G0W0@ωB97X-D3(BJ)//ωB97X-D3(BJ) gives gaseous SnMe3(OiPr) (name: isopropoxotrimethyltin) (remark: not checked against measurements) a binding energy of occupied level 14 counted down from the HOMO, degenerate levels counted once of 22.5 eV, a binding energy of occupied level 15 counted down from the HOMO, degenerate levels counted once of 24.0 eV and a binding energy of occupied level 16 counted down from the HOMO, degenerate levels counted once of 29.5 eV.
G0W0@ωB97X-D3(BJ)//ωB97X-D3(BJ) predicts that gaseous Te(NH2)(NEt2) (name: amido(diethylamido)tellurium) (remark: not checked against measurements) has a binding energy of occupied level 14 counted down from the HOMO, degenerate levels counted once of 18.1 eV, a binding energy of occupied level 15 counted down from the HOMO, degenerate levels counted once of 20.3 eV, a binding energy of occupied level 16 counted down from the HOMO, degenerate levels counted once of 20.5 eV, a binding energy of occupied level 17 counted down from the HOMO, degenerate levels counted once of 23.0 eV, a binding energy of occupied level 18 counted down from the HOMO, degenerate levels counted once of 24.4 eV and a binding energy of occupied level 19 counted down from the HOMO, degenerate levels counted once of 26.4 eV.
G0W0@ωB97X-D3(BJ)//ωB97X-D3(BJ) predicts that gaseous Te(OH)(OEt) (name: ethoxo(hydroxo)tellurium) (remark: not checked against measurements) has a binding energy of occupied level 14 counted down from the HOMO, degenerate levels counted once of 24.1 eV and a binding energy of occupied level 15 counted down from the HOMO, degenerate levels counted once of 30.9 eV.
G0W0@ωB97X-D3(BJ)//ωB97X-D3(BJ) predicts that gaseous Al(MeCp) (name: (methylcyclopentadienyl)aluminium) (remark: not checked against measurements) has a binding energy of occupied level 14 counted down from the HOMO, degenerate levels counted once of 22.6 eV, a binding energy of occupied level 15 counted down from the HOMO, degenerate levels counted once of 24.1 eV and a binding energy of occupied level 16 counted down from the HOMO, degenerate levels counted once of 27.3 eV.
G0W0@ωB97X-D3(BJ)//ωB97X-D3(BJ) predicts that gaseous Mg(OH)(hfac) (name: (hexafluoroacetylacetonato)(hydroxo)magnesium) (remark: not checked against measurements) has a binding energy of occupied level 14 counted down from the HOMO, degenerate levels counted once of 17.8 eV, a binding energy of occupied level 15 counted down from the HOMO, degenerate levels counted once of 19.0 eV, a binding energy of occupied level 16 counted down from the HOMO, degenerate levels counted once of 19.0 eV, a binding energy of occupied level 17 counted down from the HOMO, degenerate levels counted once of 20.8 eV, a binding energy of occupied level 18 counted down from the HOMO, degenerate levels counted once of 21.5 eV and a binding energy of occupied level 19 counted down from the HOMO, degenerate levels counted once of 22.5 eV.
G0W0@ωB97X-D3(BJ)//ωB97X-D3(BJ) gives gaseous InCl3(py) (name: trichloro(pyridine)indium) (remark: not checked against measurements) a binding energy of occupied level 14 counted down from the HOMO, degenerate levels counted once of 19.2 eV, a binding energy of occupied level 15 counted down from the HOMO, degenerate levels counted once of 22.0 eV, a binding energy of occupied level 16 counted down from the HOMO, degenerate levels counted once of 23.3 eV, a binding energy of occupied level 17 counted down from the HOMO, degenerate levels counted once of 23.5 eV, a binding energy of occupied level 18 counted down from the HOMO, degenerate levels counted once of 24.0 eV and a binding energy of occupied level 19 counted down from the HOMO, degenerate levels counted once of 25.0 eV.